DFT results

| Crystal | Symmetry | Method | Result | observed |
|---|---|---|---|---|
| EuBi<sub>2</sub>O<sub>4</sub>Br | #123 | r2SCAN | maximum sphere-projected spin moment 6.00 μ_B | - |
| Gd<sub>6</sub>PuO<sub>12</sub> | #148 | r2SCAN+U | maximum sphere-projected spin moment 6.84 μ_B | - |
| CoGa<sub>2</sub>Se<sub>4</sub> | #82 | r2SCAN | maximum sphere-projected spin moment 2.36 μ_B | - |
| RhF<sub>4</sub> | #14 | r2SCAN+rVV10 | maximum sphere-projected spin moment 0.48 μ_B; energy difference E<sub>non</sub>-AM − E<sub>AM</sub> between the most stable non-altermagnetic and altermagnetic orders -4.2 meV per magnetic atom | - |
| MnNiRh<sub>6</sub> | #123 | r2SCAN | maximum sphere-projected spin moment 3.66 μ_B | - |
| Na<sub>2</sub>Ag<sub>3</sub>F<sub>8</sub> | #2 | r2SCAN | maximum sphere-projected spin moment 0.56 μ_B | - |
| Mo2CoRh | Pmmm | r2SCAN | maximum sphere-projected spin moment 1.41 μ_B | - |
| Ta<sub>2</sub>VPd<sub>8</sub> | #12 | r2SCAN | maximum sphere-projected spin moment 1.98 μ_B | - |
| V<sub>6</sub>ZnGa<sub>2</sub> | #2 | r2SCAN | maximum sphere-projected spin moment 1.33 μ_B | - |
| CaMnGe<sub>2</sub> | #11 | r2SCAN | maximum sphere-projected spin moment 3.46 μ_B | - |
| Cs<sub>2</sub>Np<sub>2</sub>O<sub>7</sub> | #12 | r2SCAN+U | maximum sphere-projected spin moment 0.86 μ_B | - |
| Ag<sub>2</sub>Cr<sub>3</sub>TaS<sub>8</sub> | #1 | r2SCAN | maximum sphere-projected spin moment 2.70 μ_B | - |
| LaCuTa<sub>2</sub>O<sub>7</sub>Cl | #123 | r2SCAN+U | maximum sphere-projected spin moment 0.68 μ_B | LaCuTa2O7Cl (phase not stated): ordered moment 0.69 μB (for Cu, neutron diffraction) |
| Y<sub>5</sub>Te | #123 | r2SCAN | maximum sphere-projected spin moment 0.35 μ_B | - |
| ScTi4Se8 | C2 | r2SCAN | maximum sphere-projected spin moment 0.78 μ_B | - |
| CeMo<sub>2</sub>Si<sub>2</sub>C | #123 | r2SCAN | maximum sphere-projected spin moment 0.70 μ_B | - |
| CuAlCr<sub>4</sub>Te<sub>8</sub> | #216 | r2SCAN+rVV10 | maximum sphere-projected spin moment 3.14 μ_B; energy difference E<sub>non</sub>-AM − E<sub>AM</sub> between the most stable non-altermagnetic and altermagnetic orders -63 meV per magnetic atom | - |
| Mg<sub>13</sub>Co | #12 | r2SCAN | maximum sphere-projected spin moment 1.29 μ_B | - |
| Ag<sub>2</sub>MgCoF<sub>6</sub> | #14 | r2SCAN+U | maximum sphere-projected spin moment 2.65 μ_B; average spin splitting in the highest 1 eV of occupied states 0.008 eV; splitting between spin-up and spin-down bands averaged over the bottom 1 eV of empty states 0.002 eV; energy difference E<sub>non</sub>-AM − E<sub>AM</sub> between the most stable non-altermagnetic and altermagnetic orders -0.1 meV per magnetic atom | - |
| MoPd<sub>6</sub>Ga | #123 | r2SCAN | maximum sphere-projected spin moment 0.98 μ_B | - |
| V<sub>12</sub>IrGa<sub>3</sub> | #47 | r2SCAN | maximum sphere-projected spin moment 0.66 μ_B | - |
| Ba<sub>3</sub>InRuIrO<sub>9</sub> | #186 | r2SCAN | maximum sphere-projected spin moment 1.14 μ_B; energy difference E<sub>non</sub>-AM − E<sub>AM</sub> between the most stable non-altermagnetic and altermagnetic orders -18 meV per magnetic atom | - |
| Cr<sub>6</sub>RuRh<sub>5</sub> | #71 | r2SCAN | maximum sphere-projected spin moment 2.87 μ_B | - |
| Ba2TaWO6 | Fm-3m | r2SCAN+U | maximum sphere-projected spin moment 1.40 μ_B | - |